Calculated properties

1. clean (110) surface of GaP, etch step (*P)2(*PH)GaF → the surface without it + GaF(g) (GaF leaving; once the site has reacted with 1 HF), in-plane supercell area: 1.25 nm2: HSE06-D3(BJ)//r2SCAN+rVV10 (remark: not checked against measurements) reaction energy to the separated products 3.25 eV, desorption energy (E_des) of the gas-phase product 1.22 eV
2. BN(C(CH₃)(NCH₃))(CH₃)* → Me-amd* + B* on Co(0001), Me-amd: N,N'-dimethylacetamidinate: rev-vdW-DF2 (remark: not checked against measurements) surface reaction energy ΔE, each adsorbate in its own cell 1.15 eV
3. CHCCCHO* + O* -> CHCCCO* + OH* on Ir (100): RPBE//rev-vdW-DF2 (remark: not checked against measurements) surface reaction energy ΔE, each adsorbate in its own cell -0.48 eV
4. the reaction MoOI3* → MoI3* + O* on Mo/Si-terminated tetragonal MoSi2(110): RPBE//rev-vdW-DF2 (remark: this method puts whole depositions too far uphill) surface reaction energy ΔE, each adsorbate in its own cell 0.23 eV
5. dissociation of adsorbed Al(C₂H₅)F into Al(C₂H₅)* and F* on Al-terminated ZrAl₃(110) (D0₂₃ structure): rev-vdW-DF2 (remark: this method puts whole depositions too far uphill) surface reaction energy ΔE, each adsorbate in its own cell 0.15 eV
6. AlH(CH₃)₂* + RuF₅* → AlH(CH₃)₂F* + RuF₄* step on the (110) surface of RuAl with mixed Al/Ru termination: RPBE//rev-vdW-DF2 (remark: this method puts whole depositions too far uphill) surface reaction energy ΔE, each adsorbate in its own cell -0.89 eV
7. reaction [CH3][N]1[SiH]2[N]([CH3])[C]12[CH3]* → cyclo[C(CH3)(NCH3)N(CH3)SiH]* on Ni(111): optB88-vdW//rev-vdW-DF2 (remark: not checked against measurements) surface reaction energy ΔE, each adsorbate in its own cell 1.09 eV
8. clean (110) surface of GaSb, etch step (*Sb)2(*SbH)GaBr → the surface without it + GaBr(g) (GaBr leaving; once the site has reacted with 1 HBr), in-plane supercell area: 1.58 nm2: HSE06-D3(BJ)//r2SCAN+rVV10 (remark: not checked against measurements) reaction energy to the separated products 2.46 eV, desorption energy (E_des) of the gas-phase product 1.23 eV